DFT results

Compound, Symmetry, System, Functional, Result
LuSiO, "R-3m, #166", strained +1.12% in shear between [11-20] and [1-100], HSE06, calculated smallest direct gap 1.656 eV; harmonic mean of the directional hole effective masses 0.617 m₀; strain energy E_s 0.451 meV/atom; shear stress σ_s 0.789 GPa
RbCsBrI, "P4/mmm, #123", [100] axis strained uniaxially by -3%, GW (G0W0@PBE), calculated smallest direct gap 5.963 eV
Ba2SnWS6, Pmn21, -, HSE06, calculated smallest direct gap 0.901 eV
SnPbS2, "P2_1/m, #11", -, PBEsol, calculated smallest direct gap 0.668 eV